Formula, Symmetry, System, Functional, Remark, Result
the gas-phase ligand exchange Rh(CH3)F5 + Al(CH3)3 → Rh(CH3)2F4 + Al(CH3)2F, -, -, transition-state theory with Eckart tunneling on PW6B95-D3(BJ)//ωB97X-D3(BJ), "not checked against measurements; in ωB97M-V at 300 °C it's limited by collisions, so only an upper bound; a species has a lower, rearranged form; needs a change of spin, so may be far slower; a far lower saddle may exist; overstated, as the saddle lies below the reactants; the pair may be trapped as a complex; a path in another spin may be far faster; a species is a high-lying quartet, not what would really form", log₁₀ of the high-pressure limiting rate coefficient in cm³ molecule⁻¹ s⁻¹ for the quartet channel at 100 °C -9.5; log₁₀ of the high-pressure limiting rate coefficient in cm³ molecule⁻¹ s⁻¹ for the quartet channel at 200 °C -9.5; log₁₀ of the high-pressure limiting rate coefficient in cm³ molecule⁻¹ s⁻¹ for the quartet channel at 300 °C -9.4; log₁₀ of the high-pressure limiting rate coefficient in cm³ molecule⁻¹ s⁻¹ for the quartet channel at 400 °C -9.4
HfZrO4 (hafnium zirconate), "P2_1, No. 4", "Re incorporated on the Zr sublattice (Re_Zr), alloy with an ordered atomic arrangement", DD-RSH-CAM, "spin-orbit coupling matters here, and is left out; less sure for a partly filled d or f shell", E(+/0) - E_VBM 3.37 eV; E_CBM - E(+/0) 3.35 eV; E(0/-) - E_VBM 5.14 eV; E_CBM - E(0/-) 1.58 eV; E(-/4-) - E_VBM 5.62 eV; E_CBM - E(-/4-) 1.10 eV
aqueous [Hf(H3SiO4)2(H2O)6]²⁺, -, "dodecahedral, singlet, ligand bound by 2 O, protonated at O ×6; ligand, in any protonation state: silicate", B3LYP-D4/C-PCM with 12 explicit outer waters, -, mean coordination bond length ⟨Hf–O_lig⟩ 2.006 Å; d_avg(Hf–OH₂) 2.334 Å; total number of HBs donated to the outer solvating waters 15; H-bond count with outer waters (solute as acceptor) 3
a-InGaZnO (In:Ga:Zn = 3:2:1), -, "O atom (bonded to 2 In and 1 Ga; to 2 In, 1 Ga and 1 Zn without the defect; 2.65 Å from the defect) at an O vacancy holding one H (charge -1; as H on metal; the missing O was bonded to 1 In, 1 Ga and 1 Zn; nearest metals In at 1.7 Å, Ga at 1.8 Å, Ga at 2.7 Å, Ga at 3.1 Å and In at 3.7 Å)", r²SCAN, "such values missed their lab check; a learned potential made the glass; metals trap two of the electrons, and in HSE06 such forms are almost never as stable as charge +1; includes a lasting rearrangement of the glass", C_Q(¹⁷O) 5.65 MHz; electric field gradient asymmetry parameter 0.45
monoclinic ZrO2, P21/c, "La on Zr's site next to N on O's site, charge +3, spin 1/2, on the O site with 3 Zr at a mean 2.09 Å, about C1 symmetry, nucleus: Zr with 7 O at 2.02 to 2.30 Å and 1 N at 2.58 Å, 2.58 Å from the atom with the most spin", PBEsol on HSE06 geometries, the isotropic part lacks core polarization, ⁹¹Zr anisotropic hyperfine coupling constant b (A∥ = a + 2b) -1.54 MHz
Al2O3 layer on the (001) surface of germanium, -, Ge atom (bonded to 1 N at 1.92 Å and 3 Ge at 2.44 to 2.54 Å; bonded to the added N; 1.9 Å into the Ge from the interface) at a Ge dangling bond (backed by three Ge) with N in place of the Ge (charge -1; spin moment 1 μB; 1.1 Å into the Ge from the interface) in a stack, HSE06 ΔSCF, atoms' shifts narrowly missed their lab check; one small model of the interface; the mean of any spin-split line, Ge 2p core-level shift (CLS) referenced to the same atom in the defect-free cell 0.09 eV
an O vacancy near the interface of orthorhombic HfO2(100) on amorphous Al2O3, -, "4.2 Å into the amorphous Al2O3 from interface 1, at a site bonded to 3 Al", TASK, one site in one model; not converged with the cell's size; a lower structure may be missing; the same calculation in HSE06 missed its lab check, effective correlation energy U for defect charge q = +1 -0.68 eV
"silylated SiO2 (α-cristobalite, (101) face) with 2.4 –OSi(CH₃)₃ and 2.4 residual OH per nm²", -, "N atom (in a molecule with no bond to the surface; bonded to 2 C and Zr; one of 3 alike) of intact adsorbed ZrCp(NMe2)3, adsorbate coverage of 0.61 per nm²", r2SCAN on r2SCAN+rVV10 geometries, one of several forms of this termination, "Bader charge on N in the ground state -1.29 e; net Bader charge of the core-ionized nitrogen atom, core-hole charge included -1.21 e; adsorbate's uptake of Bader electrons in response to core ionisation (overstates the charge transfer) 0.05; initial-state ΔBE(N 1s) range across like atoms (max − min) 0.21 eV"
TiSi2 (titanium disilicide), "P6_222, No. 180", "C40 phase, pure shear stress on the (11-21) plane in the [-12-1-3] direction", PBEsol, the same calculation in r2SCAN missed its lab check, theoretical shear strength at the first true-stress peak 16.7 GPa
polar orthorhombic (Pca21) Hf0.5Zr0.5O2 with Si on 3.12% of the cation sites and Ce on 3.12% of the cation sites, -, "stress-free, one quasi-random Hf15Zr15SiCeO64 cell, single domain, axis 1 the long one and 3 along the polarization as counted from fluorite", LDA, not checked against measurements, piezoelectric stress constant e33 -1.54 C/m2; piezoelectric stress constant e31 -1.11 C/m2; piezoelectric stress constant e32 -1.51 C/m2; piezoelectric stress constant e15 -0.08 C/m2; piezoelectric stress constant e24 0.79 C/m2
5-coordinated surface site of GaF3 (01-12), -, "ligand transfer F* + SiCl4 → Cl* + SiFCl3, which hands Cl to a top Ga atom (originally bonded to 5 F; already with 2 Cl in place of as many F), periodic surface cell, 2.01 nm² in area", rev-vdW-DF2//r2SCAN+rVV10, not checked against measurements; other bonds change too, "reaction energy with products still adsorbed, relative to the separated reactants -0.77 eV"
β-gallia, -, "Co incorporated on the Ga sublattice (Co_Ga), Ga site with 6 O ligands, mean bond length 2.00 Å, net spin moment 2 μB when the charge is 0 and 3 μB when it is -1, metastable geometry at charge 0", HISS + one-dimensional multiphonon theory with HSE06 coupling, "a lower electronic state was found; the host also self-traps holes; from an extrapolated curve; other routes probably dominate; such values missed their lab check badly, and real capture can be far faster", "hole trapping cross-section at 300 K, direct multiphonon mechanism, trap charge -1 before capture 2.6e-17 cm²"
amorphous InGaZnO4 (cooled at 3 K/ps), -, "In atom (bonded to 6 O at 2.09 to 2.33 Å), defect-free, quenched sample 6", r²SCAN, "such values missed their lab check, which had only other elements; a learned potential made the glass", ¹¹⁵In quadrupole coupling C_Q (eQV_zz/h) 219 MHz; electric field gradient asymmetry parameter 0.51
anatase TiO2, I41/amd, "Mg on Ti's site next to N on O's site, charge 0, spin 1/2, about Cs symmetry", PBEsol on HSE06 geometries, -, total magnesium spin population 0.00 electrons; total nitrogen spin population 0.60 electrons; total oxygen spin population 0.39 electrons; total titanium spin population 0.01 electrons
decomposition of *Rh(CH2CHCH2)(CO)2 to *Rh(CH2CHCH2)(CO) and *CO on CH2CHCH2-modified Rh(111) (CH2CHCH2 coverage 2.0 nm⁻²), -, slab area 1.01 × 10⁻¹⁴ cm² per cell, optB88-vdW//rev-vdW-DF2, "the same calculation in rev-vdW-DF2 missed its lab check on clean surfaces' barriers; no saddle, as the path falls straight to the products; the top lies below the separated reactants or products", E_a along the proposed path (from the adsorbed reactant) -0.05 eV; energy of the highest point on the proposed path relative to the gas-phase reactant -3.29 eV
rock salt GaN with Fe on 4.17% of the cation sites, -, "stress-free, one quasi-random Ga46Fe2N48 cell", LDA, the same calculation in r2SCAN+rVV10 missed its lab check, total energy relative to the wurtzite structure 833.5 meV per formula unit
MoO2(acac)2 adsorbed on Mo(110) precovered with 1.7 acac per nm², -, "1.75 nm² cell, acac: acetylacetonate", rev-vdW-DF2, this method missed its lab check on clean surfaces; the search may have missed a lower arrangement of the layer, E_ads (negative if bound) -5.44 eV
(2×2)-O_fcc/Ir(111) at θ_O = 0.25, -, "Si atom (bonded to 2 H and 2 N) of intact adsorbed SiH2(NMe2)2, adsorbate coverage of 0.98 per nm²", PBEsol ΔSCF on r2SCAN+rVV10 geometries, "its lab check passed, but had no case like this; at best metastable, as a reacted form is lower", Si 2p3/2 core-level binding energy relative to E_F (calibrated against one experimental peak) 100.83 eV
cubic In2O3 (space group Ia-3) in which S replaces 2.08% of the O atoms (9.5×10²⁰ cm⁻³), -, "neutral dopants in a periodic supercell, undoped r2SCAN lattice parameters, without SOC", TASK on r2SCAN geometries, not checked against measurements, change in energy with doping of the lowest level arising from valence band edge splitting -0.085 eV; spectral weight of the lowest VBM-derived level 18 %; doping-induced shift of the second-lowest sublevel of the split valence band edge 0.003 eV; share of the valence-band-edge spectral weight in the second-lowest split level 69 %
A-type lanthanum(III) oxide, -, "Sb incorporated on the La sublattice (Sb_La), charge -1, spin 1/2, about Cs symmetry, nucleus: O with 5 La at 2.43 to 2.82 Å, 2.8 Å from the atom with the most spin", DD-PBE0 on HSE06 geometries, this charge is never the stable one, ¹⁷O A_iso -20.2 MHz; anisotropic ¹⁷O hyperfine coupling constant b (A∥ = a + 2b) -7.37 MHz; spin-up minus spin-down electron count in the atom's Voronoi cell 0.064 electrons
reaction 3/2 [Cu(Me-amd)]2(g) + 4 Al(CH3)3(g) → Cu3Al(s) + 3 Al(Me-amd)(CH3)2(g) + 6 CH3(g), -, "Me-amd: N,N'-dimethylacetamidinate", rev-vdW-DF2, "this method missed its lab check, putting depositions too far uphill", "reaction energy without zero-point or thermal corrections 4.01 eV; Gibbs reaction energy at 200 °C, all gases at 1 bar each 1.19 eV; Gibbs reaction energy at 300 °C, all gases at 1 bar each 0.69 eV; Gibbs reaction energy at 400 °C, all gases at 1 bar each 0.20 eV"
Ni2Al3, "P-3m1, No. 164", "vacancy-mediated migration of Re, replacing nickel, with a nickel-site vacancy as its partner", r²SCAN, -, "Bader charge of Re in the lowest-energy configuration -3.93 e; m_Re, lowest-energy state 0 μB; ΔV_rel (ground state) 5.0 Å^3; minimum Re-Al distance in the ground state 2.51 Å; minimum Re-Ni distance in the ground state 2.84 Å"
"clean GaN(10-10), with one Mg atom in the nearest like top site that isn't bonded to the site", -, "reaction Ga(CH3)3(g) → Ga(CH3)2* + CH3* (dissociative adsorption; Ga(CH3)2 goes to the N atom and CH3 to the Ga atom) at two bonded surface atoms (bare Ga and bare N), 1.32 nm² cell", transition-state theory on rev-vdW-DF2//r2SCAN+rVV10, r2SCAN+rVV10 missed its lab check on barriers; a lower path may exist, "log rate (base 10, s⁻¹ per free site) with the gas at 1 Torr as the initial state, at 1100 °C 4.4"
"MFM capacitor at V = 0 (film: Pca21 Hf0.5Zr0.5O2 (001), both electrodes: W (110))", -, "8 cation planes thick, ordered alloy, bcc W strained to fit the film, abrupt single-domain model, polarization counted from cubic fluorite, with 1/2 O added and 1/2 H added for each outermost cation at its top interface, at the top electrode", PBEsol with a finer k-mesh on r2SCAN+rVV10 geometries, the same calculation in r2SCAN+rVV10 missed its lab check; includes any change in the interface's bonding, change in electron Schottky barrier height on polarization reversal (P away from minus toward the electrode) -0.11 eV
solid Na(C10H20O5)(hfac) (C10H20O5 has SMILES C1COCCOCCOCCOCCO1), -, "ordered model of a disordered molecular solid, P-1 symmetry, primitive-cell Z = 2", r2SCAN-D4//rev-vdW-DF2, "the same calculation in rev-vdW-DF2 missed its lab check on differences between like compounds; melting and decomposition are ignored; this method overstates metal-organics' vapor pressures, on average over tenfold", decadic logarithm of the saturation pressure p_sat in Pa at 25 °C -4.5; decadic logarithm of the saturation pressure p_sat in Pa at 125 °C 1.4; decadic logarithm of the saturation pressure p_sat in Pa at 175 °C 3.3; decadic logarithm of the saturation pressure p_sat in Pa at 225 °C 4.9; sublimation temperature T_sub at a vapour pressure of 1 mmHg 416 K
the reaction chd* → cyclo[CH2CHCHCHCHCH]* + H* on Cu(111), -, "chd: 1,3-cyclohexadiene", r2SCAN+rVV10//rev-vdW-DF2, not checked against measurements, "surface reaction energy ΔE, each adsorbate in its own cell -0.22 eV"
protolytic ligand substitution of SnCl4(g) with CH3C(O)OH(g) that produces Sn(CH3C(O)O)Cl3(g) and releases HCl(g), -, -, PBE0-D3(BJ)//ωB97X-D3(BJ), the same calculation in ωB97M-V missed its lab check on activation energies, activation enthalpy ΔH‡ at 298 K for the singlet pathway from isolated reactants 38.9 kJ/mol
Ta2O5 glass, -, "reaction Ta-O + HBr → Ta-Br + H-O of one molecule with one Ta-O bond, at a typical Ta–O–Ta linkage of 135°, breaking bond 1.93 Å, target Ta bonded to 5 O, leaving O to 2 Ta", rev-vdW-DF2 on r2SCAN+rVV10 geometries, the same calculation in r2SCAN+rVV10 missed its lab check on reaction energies; a learned potential made the glass; other bonds change too; the search is unsure in glasses with a metal; the molecule falls apart with next to no barrier; the attacked bond doesn't fully break; includes a lasting rearrangement of the glass, reaction energy relative to the gas-phase molecule and the pristine glass (negative = exothermic) 1.75 eV
amorphous In2O3, -, "In atom (neighbours O at 2.08, 2.19, 2.20, 2.24 and 2.29 Å; H at 1.90 Å; nearest metal In at 3.18 Å; 1.9 Å from the defect) at interstitial H (charge -1; as H on metal; nearest metals In at 1.9 Å, In at 2.0 Å, In at 2.9 Å, In at 3.3 Å and In at 3.4 Å)", r2SCAN ΔSCF, "not checked against measurements; a learned potential made the glass; the structure isn't a minimum in HSE06; usually not the lowest form at this charge; without the cell's charged background, about 0.2 eV higher per unit of positive charge", "In 3d chemical shift in binding energy, referenced to the average of all In sites in the defect-free film -0.22 eV"
Ni2Si (dinickel silicide), "Pnma, No. 62", "yttrium impurity atoms dissolved, chemical potentials bounded by the elemental phases or spontaneous vacancy formation, competing compounds not considered", r²SCAN, this method missed its lab check; this route is in doubt, "activation energy for Ni-vacancy-mediated diffusion at equilibrium under Ni-rich conditions, referenced to the most stable site 3.80 eV; Si-rich equilibrium activation enthalpy of diffusion via V_Ni, with its most stable site as the zero of energy 1.44 eV"
solid Ir(C12H15Si)(cod) (C12H15Si has SMILES C[Si](C)(C)[c-]1ccc2ccccc21), -, "molecular crystal, space group Pbca, 8 formula units per primitive cell, hypothetical packing copied from the Co analogue", rev-vdW-DF2, -, average Ir–C bond length 2.221 Å; shortest intermolecular d(H···H) 2.14 Å; closest intermolecular C···H contact 2.75 Å; shortest intermolecular d(C···C) 3.39 Å
adsorbed CH2CHCHC on the Al/Cu-terminated (001) facet of the η2 phase of CuAl (lattice parameters a > c > b), -, -, rev-vdW-DF2, -, "nearest surface Al distance from adsorbate C 1.93 Å; nearest surface Cu distance from adsorbate C 2.14 Å; r_max(C–C), adsorbate-internal bonds 1.50 Å; longest C–H bond in the adsorbed species 1.11 Å"